DFT results

Formula; System; Method; Remark; Result
gaseous AlHEt; name: ethylhydridoaluminium; PBE0-D3(BJ)//ωB97X-D3(BJ); not checked against measurements; "IP_vert 7.35 eV; E(neutral) − E(anion) with both at the neutral equilibrium geometry 0.56 eV; EA (adiabatic) 0.89 eV; vertical detachment energy (VDE) of the anion 1.13 eV"
gaseous TeH(tBu); name: (tert-butyl)hydridotellurium; ωB97M-V//ωB97X-D3(BJ); not checked against measurements; "IP_vert 8.04 eV; IE_ad 7.98 eV; adiabatic electron affinity (anion is a weakly bound complex of fragments) 0.24 eV"